Within DD-r2SCAN, substitutional Al on the Si site in 4H-SiC (lowest-energy configuration for each charge state) (remark: not checked against measurements) is found to have a minimum principal component of the elastic dipole tensor for q = 0 (positive = expansive) of -0.3 eV, a middle principal value of the elastic dipole tensor P<sub>ij</sub> at q = 0 (positive = expands the crystal) of 8.0 eV and a P<sub>1</sub> in the 0 charge state (elastic dipole principal values ordered P<sub>1</sub> ≥ P<sub>2</sub> ≥ P<sub>3</sub>, positive for dilatation of the crystal) of 8.0 eV. Within HSE, C on O's site next to a vacancy of O in monoclinic HfO2 (P21/c) (in the lowest form on its migration path) (remark: not checked against measurements) is found to have a minimum principal component of the elastic dipole tensor for q = 0 (positive = expansive) of 3.0 eV, a middle principal value of the elastic dipole tensor P<sub>ij</sub> at q = 0 (positive = expands the crystal) of 4.5 eV and a P<sub>1</sub> in the 0 charge state (elastic dipole principal values ordered P<sub>1</sub> ≥ P<sub>2</sub> ≥ P<sub>3</sub>, positive for dilatation of the crystal) of 8.2 eV.